transition-state theory on r2SCAN+rVV10 predicts that the reaction O-[C4H12NSi]* + HfCl4 → O-HfCl3* + [C4H12NSi]Cl at a full inhibitor layer of bis(dimethylamino)dimethylsilane (bound by SiMe2(NMe2)2 + H* → SiC4H12N* + C2H7N; 0.7 per nm²) on methylated a-SiO₂ slab modeling SiOCH, bearing 2.8 Si-CH₃ groups and 1.4 OH groups per nm² (A = 1.45 nm², P = 10 Pa) (remark: not checked against measurements; one patch of a glass that a learned potential made; the slab may have a lower form; with estimated vibrations) has a log10 of the forward prefactor in s⁻¹ at 250 °C, with the adsorbed state as the initial state of 12.6 and a log10 of the surface reaction rate constant relative to the adsorbed state, k in s⁻¹, T = 250 °C of -4.0.

transition-state theory on r2SCAN+rVV10 predicts that the reaction [C6H17N2Si]* + Hf(MeCp)2Me(OMe) → Me* + [C6H17N2Si]Hf(MeCp)2(OMe)* (Hf(MeCp)2Me(OMe) = methoxo(methyl)bis(methylcyclopentadienyl)hafnium) at a full inhibitor layer of bis(dimethylamino)dimethylsilane (bound by SiMe2(NMe2)2 → SiC6H17N2* + ½ H2; 1.9 per nm²) on Ru(0001) (clean surface) (A = 1.57 nm², P = 10 Pa) (remark: not checked against measurements; an unconfirmed saddle; with estimated vibrations) has a log10 of the forward prefactor in s⁻¹ at 250 °C, with the adsorbed state as the initial state of 10.5 and a log10 of the surface reaction rate constant relative to the adsorbed state, k in s⁻¹, T = 250 °C of -6.6.

transition-state theory on r2SCAN+rVV10 predicts that the reaction [C6H5S]* + MoO2Cl2 → Cl* + [C6H5S]MoO2Cl at a full inhibitor layer of benzenethiol (bound by PhSH + NH2* → C6H5S* + NH3; 3.4 per nm²), less one molecule per cell, on amorphous Si3N4 with 4.3 NH2 and 4.3 NH per nm² (1.16 nm² cell, gas at 10 Pa) (remark: not checked against measurements; its edge-sharing tetrahedra may be unusually reactive; one patch of a glass that a learned potential made; the slab has a lower form; with estimated vibrations) has a log10 of the forward prefactor in s⁻¹ at 400 °C, with the adsorbed state as the initial state of 13.2 and a log10 of the surface reaction rate constant relative to the adsorbed state, k in s⁻¹, T = 400 °C of -3.2.